Calculated properties

[DFT (PBEsol)] thallium rhenium chloride (Tl₂ReCl₆) (Fm-3m), (111) slab, t_film = 5.6 Å (remark: not the ground state): surface energy per unit area = 0.05 J/m^2
[HSE06 hybrid DFT] InAl3As3Sb (R3m), (11-20) surface, 10.4 Å film: calculated minimum direct band gap = 1.650 eV